Calculated properties

Within rev-vdW-DF2, epsilon-NTi2 [P42/mnm] is found to have a density of states N(E) averaged over approximately E_F ± 0.2 eV of 0.481 states/eV per atom.

cubic ClCs2O6Sc [Fm-3m] was studied in DFT-PBEsol, where its density of states N(E) averaged over approximately E_F ± 0.2 eV equals 1.377 states/eV per atom.

tetragonal BMn2 [I4/mcm] was studied in WC, where its density of states N(E) averaged over approximately E_F ± 0.2 eV equals 0.811 states/eV per atom.

hexagonal BaIrTe [P-6m2] was studied in DFT-HSE06, where its density of states N(E) averaged over approximately E_F ± 0.2 eV equals 0.546 states/eV per atom.